First-principles data

According to PBEsol, rhombohedral Cd4Se5Sn [R-3m, #166] has a volume of 23 Å³ per atom. At the mBEEF level, tetragonal CS2 (carbon disulfide) [P4_2/mnm, #136] (+2.25% biaxial strain parallel to (001), zero out-of-plane strain) (remark: doubtful) shows a hole eff. mass (directional harmonic avg.) of 1.440 mₑ. At the HSE06 level, orthorhombic Hf2N4VZr [Pmmm, #47] (P = 9 GPa) shows a calculated energy gap of 0.0 eV. At the r2SCAN level, tetragonal F5NiRb2 [P4/mmm, #123] (ferromagnetic (100) sheets with alternating magnetization) shows a largest single-site spin moment (m_max) of 0.933 μ_B and a total energy minus that of the run with ferromagnetic starting moments of -0.12 meV per Ni atom. At the MACE-MPA-0 (machine-learned potential) level, Gd6UO12 [R-3] shows a B_0 of 133 GPa. At the r2SCAN level, rhombohedral H6RaSn [R-3, #148] shows a volume of 14 Å³ per atom. According to HSE06, orthorhombic BaMgF4 (barium magnesium fluoride) [Cmcm, #63] (+1% uniaxial deformation along [010]) has a unit-cell edge length a of 4.162 angstrom, a unit-cell edge length b of 14.67 angstrom, a c of 5.745 angstrom, a theoretical density of 4.499 g/cm3, an average distance from each atom to its closest neighbor of 2.082 angstrom and a smallest first-neighbour distance of barium of 2.620 angstrom. As measured, unstrained BaMgF4 (Cmc21) has a density of 4.5 g/cm³. According to vdW-DF, trigonal PtSSe [P3m1, #156] has a calculated minimum direct band gap of 0.654 eV.